First-principles data

isolated Mo adatom on two pseudomorphic Pd layers grown on Mo(110); r²SCAN+rVV10 (remark: not checked against measurements; a lower route may have been missed; a lower site may have been missed; the adatom is metastable, as it's lower once it enters or rearranges the surface; it may sink or react before it hops; the adatom is partly embedded, or the surface buckles under it; probably depends on the cell's size; the added element's arrangement is assumed); barrier for exchange with a surface atom: 0.362 eV
aqueous-phase ligand substitution step [WO2F2(OH)2]²⁻ + HF ⇄ [WO2F3(OH)]²⁻ + H2O; ωB97M-V/C-PCM//B3LYP-D4 with no outer waters (remark: not checked against measurements, and ωB97M-V/SMD's mean absolute error on binding constants is 8.1 log units); log10 of the equilibrium constant at 25 °C: 9.5
metal–insulator–metal stack of o-Hf0.5Zr0.5O2 and two W(001) contacts, enriched in oxygen by 6.0 atoms per nm², Hf atom (bonded to 7 O at 2.04 to 2.40 Å; 3.0 Å into the orthorhombic Hf0.5Zr0.5O2 from the electrode's outer plane that the polarization points away from) in a stack; r²SCAN ΔSCF (remark: atoms' shifts narrowly missed their lab check; one small model of the interface; the stack has a lower, rebuilt form; the shift's zero is unsure by a few tenths of an eV; the frozen core made Hf's shifts 21% too large in test molecules); core-level Hf 4f binding-energy shift (relative to the mean line 3 to 5.5 Å from the metal in the orthorhombic Hf0.5Zr0.5O2): -0.21 eV
vapor-phase HCl addition to OsO4 producing OsO3(OH)Cl; PW6B95-D3(BJ)//ωB97X-D3(BJ) (remark: not checked against measurements); reaction enthalpy at 298 K: 56.8 kJ/mol
Hf1 O4 Zr1 (No. 7), substitutional fluorine on the oxygen site next to substitutional silicon on the hafnium site, -1 charge state, polar o-phase, Hf and Zr ordered on alternate (001) planes, O site with O–Hf = 2.13–2.25 Å (×2) and O–Zr = 2.13–2.26 Å (×2); DFT (r2SCAN); Bader charge of O (mean over 2 atoms 2.9 Å from the defect's centre): -1.48 e; Bader charge of O (one atom 3.0 Å from the defect's centre): -1.35 e; Bader charge of O (one atom 3.1 Å from the defect's centre, the lower in value of 2 sorts there): -1.34 e; Bader charge of O (one atom 3.1 Å from the defect's centre, the higher in value of 2 sorts there): -1.28 e; Bader charge of O (one atom 3.2 Å from the defect's centre): -1.31 e; Bader charge of O (one atom 3.6 Å from the defect's centre): -1.32 e
4H-SiC (P63mc), Cl on C's site, 4H polytype, charge +2, spin 1/2, on the hexagonal site of C, about Cs symmetry, nucleus: C with 4 Si at 1.88 to 1.89 Å, 4.38 Å from the atom with the most spin, mean of 3 alike; hybrid DFT (HSE06); principal ¹³C hyperfine value (smallest in size): 21.9 MHz; principal ¹³C hyperfine value (middle in size): 22.0 MHz; principal ¹³C hyperfine value (largest in size): 25.7 MHz; core-polarization part of the isotropic ¹³C hyperfine coupling: -0.70 MHz
aqueous [AlF4(H2O)2]⁻ ion, geometry: octahedral, multiplicity: 1; B3LYP-D4/C-PCM with no outer waters; shortest bond length from Al to F: 1.774 Å; longest bond length from Al to F: 1.779 Å; bond length from Al to water: 2.098 Å
diamond cubic Si (No. 227), substitutional nitrogen next to oxygen at an interstitial site, charge 0, C1 symmetry, local vibrational mode: the 4th highest of 4; DFT (r2SCAN); isotope shift of the harmonic wavenumber (¹⁸O in place of ¹⁶O at the defect's O): -3.5 cm-1; isotope shift of the harmonic wavenumber (¹⁵N in place of ¹⁴N at the defect's N): -1.3 cm-1
F on O's site in amorphous In-Ga oxide (In:Ga = 3:1), at an O site originally bonded to Ga at 1.93 Å, Ga at 1.93 Å, In at 2.13 Å; HISS (remark: a learned potential made the glass; not checked against measurements; one site in one model); reaction energy of filling the O vacancy (negative if favourable) (from ½F2, charge 0 when empty and +1 when filled, Fermi level at the conduction band minimum): -4.62 eV; reaction energy of filling the O vacancy (negative if favourable) (from ½F2, charge +2 when empty and +1 when filled, Fermi level at the conduction band minimum): -3.94 eV
post-reaction complex for the gas-phase ligand metathesis NbF5 + Si2H6 → NbHF4 + SiH3SiH2F, 2S+1 = 1; ωB97X-D3(BJ); entropy at 298 K and 1 bar relative to the separated reactants: -140.1 J/(mol K); total Hirshfeld charge on the first reactant's atoms: -0.11 e
amorphous 5:1:6 indium-gallium-zinc oxide, O atom (bonded to 2 In and 2 Zn at 2.03 to 2.18 Å), non-defective cell, melt-quench realization 3; LAK on r²SCAN geometries (remark: such values missed their lab check; a learned potential made the glass); quadrupole coupling C_Q of ¹⁷O: 2.89 MHz
platinum-electrode stack, Pt(111)/a-HfO2/Pt(111), with one oxygen vacancy, in a-HfO2, 5.6 Å from the outermost atomic plane of the electrode at interface 1, coordinated by 3 Hf, 9.9×10¹³ cm⁻²; hybrid DFT (HSE06) (remark: one site in one model; only metastable here; includes a wider rearrangement of the stack; a lone defect's would differ; run without spin; not checked against measurements); formation energy at the electrode's Fermi level (against O2 molecules): 2.87 eV; scavenging energy to move this site's O into the electrode (negative if favourable) (between the electrode's inner atoms): 3.82 eV
interstitial H in the Si4O5N2/Si(001) interface region, 0.1 Å into the Si from interface 1, bonded to 1 N at charge +1, bonded to 1 Si at charge -1; hybrid DFT (HSE06) (remark: one site in one model; this method missed its lab check; includes rebonding); mass-weighted displacement ΔQ between the charge states (+1/-1): 5.3 amu^½ Å
Ti atom at an interstitial site inside a suspended 2H-WS2 monolayer; rev-vdW-DF2 (remark: the same atoms are lower as another defect; not checked against measurements); binding energy of the free neutral atom to the sheet (positive if bound): 1.17 eV
amorphous In2O3, O atom (bonded to 4 In; 2.66 Å from the defect) at an O vacancy (charge 0; the missing O was bonded to 4 In; nearest metals In at 1.6 Å, In at 2.1 Å, In at 2.1 Å and In at 2.7 Å); DFT (r2SCAN) (remark: such values missed their lab check; a learned potential made the glass; it may ionize in a larger cell); quadrupole coupling C_Q of ¹⁷O: 1.64 MHz; field-gradient asymmetry η: 0.33
N on O's site in amorphous In-Zn oxide (In:Zn = 1:2), at an O site originally bonded to Zn at 1.92 Å, Zn at 1.99 Å, Zn at 2.08 Å, In at 2.10 Å; HISS (remark: a learned potential made the glass; not checked against measurements, and a related check on crystals missed; one site in one model); transition level below conduction band (+1/-1): 0.77 eV; transition level above valence band (+1/-1): 2.18 eV
nitrogen-on-oxygen substitutional defect in InGaZnO4 (amorphous, 3 K/ps cooling), O site with d(O–Ga) = 1.88 Å, d(O–Zn) = 2.02, 2.10 Å and d(O–In) = 2.29 Å in the defect-free cell, εF at CBM, μ = ½E(N2) and ½E(O2); DD-PBE0 (remark: a learned potential made the glass; not checked against measurements, and a related check on crystals missed; one site in one model; includes a lasting rearrangement of the glass); formation energy (charge +1): 5.21 eV
polar orthorhombic (Pca21) ZrO2 with Ca on 3.12% of the cation sites and compensating vacancies on 1.56% of the O sites, (001) film at -1% biaxial strain, one quasi-random Zr31CaO63 cell; DFT (r2SCAN) (remark: not checked against measurements); mean static permittivity (at fixed strain): 24.9; static permittivity normal to the film (at fixed strain): 27.8; mean optical permittivity: 4.97; static permittivity along the long axis a (at fixed strain): 21.1; static permittivity along b (at fixed strain): 25.7; static permittivity along the polar axis c (at fixed strain): 27.8
pyridine adsorbed on amorphous Si3N4 with 4.3 NH2 and 4.3 NH per nm², adsorbed as the whole molecule, 0.86 per square nanometre; HSE06-D3//r²SCAN+rVV10 (remark: not checked against measurements; one small patch, and a learned potential made the glass; the surface is metastable, as it has a lower form); adsorption energy (negative if bound): -0.75 eV
alpha-quartz SiO2 (No. 154), substitutional carbon on the oxygen site next to substitutional magnesium on the silicon site, charge -1, spin 1/2, about C1 symmetry, nucleus: C with 1 O at 1.40 Å, 1 Si at 1.79 Å and 1 Mg at 2.06 Å, part of the defect and with the most spin; r²SCAN on HSE06 geometries; net spin on the atom (in its Voronoi cell): 0.754 electrons
elementary step cyclo[CH(O)CHCH2CH2CHCH]* → 1,3-CHD* + O* over Ir(211), chd: 1,3-cyclohexadiene; harmonic transition-state theory on optB88-vdW//rev-vdW-DF2 (remark: the same calculation in rev-vdW-DF2 missed its lab check on barriers); log10 of the forward rate constant in s⁻¹ (200 °C): 3.0; log10 of the forward rate constant in s⁻¹ (300 °C): 4.7; log10 of the forward rate constant in s⁻¹ (400 °C): 6.0; log10 of the backward rate constant in s⁻¹ (300 °C, per site at unit coverages): -9.6
low-k organosilicate glass (SiCOH) with a 1:1 CH3:Si ratio (Si22C22O33H66 supercell), reaction Si-O + NH3 → Si-NH2 + H-O of one molecule with one Si-O bond, one bond chosen for a low TS, 1.63 Å long, coordination 3 O + 1 C at the attacked Si and 2 Si at the leaving O, angle at that O 140°; r²SCAN on r²SCAN+rVV10 geometries (remark: not checked against measurements; the glass is a bond-switching model; other bonds change too); energy of the molecule beside the bond before it reacts (relative to the free gas and the empty glass): 0.31 eV
Pca2₁ HfO2 with La on 6.25% and W on 3.12% of the cation sites, zero stress, single Hf29La2WO64 SQS, homogeneous polarization switching via Pbcm, O ions crossing the cation planes; r²SCAN+rVV10; volume per cation site (at the transition state): 33.11 Å³; calculated band gap (at the transition state): 2.84 eV
gas-phase dissociative ionization e⁻ + Co(MeCp)H → CoH + MeCp⁺ + 2 e⁻; ωB97M-V//ωB97X-D3(BJ) (remark: not checked against measurements; a ground state's spin is unsure); thermochemical threshold energy at 0 K: 11.11 eV